Simulation summary

Task: estimate the BEEF-vdW result for a $\mathrm{Mg_{Zn}}$ center in Zr$_4$ZnN$_3$ (space group P6$_3$/mmc, #194) (1 in 6) (remark: doubtful: it includes the strain energy of another functional's geometry).
Answer: substitution energy E$_{sub}$ 0.5 eV

Task: estimate the r2SCAN result for Si substituting for P in KInP2S7 (space group C2) (1 in 6).
Answer: calculated width of the largest electronic gap close to E$_F$ 2.415 eV and calculated HOMO-LUMO gap 0.000 eV

Task: estimate the HSE06 result for the (010) surface of SrSnS2 (space group Cm) (5.9 Å film).
Answer: ⟨d$_{NN}$⟩ 2.666 Å, film thickness measured between the outermost atomic centers 2.933 Å and smallest interatomic separation 2.584 Å

Q: What does HISS give for the (0 1 0) surface plane of Sc$_2$CuGa$_2$ (space group C2/m, #12) (8.2 Å film)?
A: The calculated band gap E$_g$ is 0.0 eV.

Q: What does LDA give for the (10-10) surface of CaAg2Ga (space group R-3m) (7.8 Å film) (remark: doubtful: it includes the strain energy of another functional's geometry)?
A: The specific surface energy is 1.0 J m-2.

Task: estimate the LDA result for CaS$_2$O$_6$ (space group R3, #146) (remark: doubtful: it includes the strain energy of another functional's geometry).
Answer: heat of formation -2.0 eV atom⁻¹

Task: estimate the HSE06 result for the (1 0 1) surface plane of Rh$_4$Pt (space group I4/m, #87) (9.7 Å film) (remark: doubtful: it includes the strain energy of another functional's geometry).
Answer: specific surface energy 2.5 J m-2

Q: What does PBEsol give for the (1 0 0) surface plane of CaZn$_3$Ga (space group I4mm, #107) (6.3 Å film)?
A: The specific surface energy is 1.1 J m-2.

Task: estimate the HSE06 result for the (0 0 1) surface plane of NbSi (space group P2$_1$3, #198) (10.0 Å film).
Answer: density of electronic states g(E) within roughly 0.2 eV on either side of the Fermi level 0.392 states/eV per atom

Task: estimate the OFR2 result for a $\mathrm{Au_{Zr}}$ center in pyrochlore La$_2$Zr$_2$O$_7$ (1 in 8).
Answer: cell spin magnetic moment 1 μ_B and largest single-site spin moment (m$_{max}$) 0.337 μ_B

Q: What does HISS give for the (1 0 1) surface plane of La$_3$Zn$_2$ (space group I4/mmm, #139) (11.0 Å film) (remark: doubtful: it includes the strain energy of another functional's geometry)?
A: The specific surface energy is 1.0 J m-2.

Q: What does LDA give for a $\mathrm{V_{S}}^{0}$ center (next to 2 As) in a sheet of AsS$_2$ (30-atom cell) (remark: doubtful)?
A: The ionization potential is 5.6 eV.

Q: What does PBEsol+D3(BJ) give for CaGa4O7 (space group C2/c) (remark: doubtful: it includes the strain energy of another functional's geometry)?
A: The heat of formation is -2.2 eV atom⁻¹.

Task: estimate the PBEsol result for Al substituting for Cu in Cu3Sn (space group P63/mmc) (1 in 18).
Answer: density of electronic states g(E) within roughly 0.4 eV on either side of the Fermi level 0.242 states/eV per atom

Q: What does r2SCAN give for WC-type NbN (space group P-6m2)?
A: The density of electronic states g(E) within roughly 0.4 eV on either side of the Fermi level is 0.123 states/eV per atom.

Q: What does HISS give for the (1 0 0) surface plane of Ba$_6$Au$_2$Al (space group Fmmm, #69) (11.4 Å film)?
A: The density of electronic states g(E) within roughly 0.2 eV on either side of the Fermi level is 0.798 states/eV per atom.

Q: What does HSE06 give for a $\mathrm{Zn_{Cu}}$ center in Sc$_3$Cu (space group Pnma, #62) (1 in 8)?
A: The substitution energy E$_{sub}$ is 0.0 eV.

Task: estimate the HSE06 result for Rb$_6$Na$_2$Au$_4$BiSb$_3$ (space group Cm, #8).
Answer: heat of formation -0.5 eV atom⁻¹

Task: estimate the LDA result for a $\mathrm{Ga_{i}}^{0}$ center in La$_8$AgGa$_2$ (space group P-1, #2) (33-atom cell, from the pure elements) (remark: doubtful: it includes the strain energy of another functional's geometry).
Answer: formation energy E$_f$ -0.5 eV

Task: estimate the HSE06 result for Ta$_4$Nb$_4$Cr$_{12}$CoNi$_3$ (space group C2/m, #12).
Answer: density of electronic states g(E) within roughly 0.4 eV on either side of the Fermi level 0.884 states/eV per atom

Q: What does LDA give for Pd$_4$AgZn$_5$ (space group P4/mmm, #123)?
A: The density of electronic states g(E) within roughly 0.4 eV on either side of the Fermi level is 0.261 states/eV per atom.

Task: estimate the PET-OMat-S (machine-learned potential) result for Li2BeSiSe4 (space group I-4).
Answer: heat of formation -0.9 eV atom⁻¹

Q: What does MACE-MPA-0 (machine-learned potential) give for a $\mathrm{P_{Te}}$ center (site 1 of 2) in Cd$_4$HgS$_3$Te$_2$ (space group Cm, #8) (1 in 6)?
A: The substitution energy E$_{sub}$ is 0.9 eV.

Task: estimate the r2SCAN result for the (1 1 0) surface plane of PtPd$_4$ (space group I4/m, #87) (4.3 Å film).
Answer: ⟨d$_{NN}$⟩ 2.675 Å, film thickness measured between the outermost atomic centers 3.214 Å and smallest interatomic separation 2.655 Å

Task: estimate the LDA result for a $\mathrm{V_{Zr}}^{0}$ center in ZrNiGe$_2$ (space group P4/nmm, #129) (32-atom cell, from the pure elements) (remark: doubtful: it includes the strain energy of another functional's geometry).
Answer: formation energy E$_f$ 4.1 eV

Task: estimate the HSE06 result for a neutral Zr vacancy (site 2 of 2) in YHf2Zr3N6 (space group P-1) (36-atom cell).
Answer: density of electronic states g(E) within roughly 0.4 eV on either side of the Fermi level 0.208 states/eV per atom

Task: estimate the LDA result for the (1 0 0) surface plane of KHSe$_3$ (space group P-1, #2) (18.9 Å film).
Answer: E$_{vac}$ − E$_{CBM}$ 4.1 eV

Task: estimate the PBEsol result for a $\mathrm{Cu_{Pd}}$ center (6-fold site) in MgPd$_3$O$_6$ (space group Cmmm, #65) (1 in 12).
Answer: substitution energy E$_{sub}$ 0.9 eV

Q: What does MS1 give for Mg$_4$MnNi$_7$ (space group Cmm2, #35) (close pair)?
A: The density of electronic states g(E) within roughly 0.4 eV on either side of the Fermi level is 0.771 states/eV per atom and the largest single-site spin moment (m$_{max}$) is 3.455 μ_B.

Q: What does r2SCAN give for the (1 0 0) surface plane of La$_2$Sb (space group I4/mmm, #139) (9.1 Å film)?
A: The ⟨d$_{NN}$⟩ is 3.258 Å, the film thickness measured between the outermost atomic centers is 7.483 Å and the smallest interatomic separation is 3.165 Å.

Q: What does r²SCAN+rVV10 give for a $\mathrm{Fe_{Rh}}$ center in NbRhNi$_8$Al$_2$ (space group P4/mmm, #123) (1 in 4)?
A: The density of electronic states g(E) within roughly 0.4 eV on either side of the Fermi level is 0.580 states/eV per atom, the spin polarisation of the electronic states near the Fermi level is -42.96 %, the cell spin magnetic moment is 7.776 μ_B and the largest single-site spin moment (m$_{max}$) is 2.104 μ_B.

Q: What does SevenNet-l3i5 (machine-learned potential) give for a $\mathrm{Sb_{Ge}}$ center (site 2 of 2) in ordered Sn$_{0.25}$Ge$_{0.75}$O$_2$ (space group C2, #5) (1 in 6)?
A: The substitution energy E$_{sub}$ is 1.9 eV.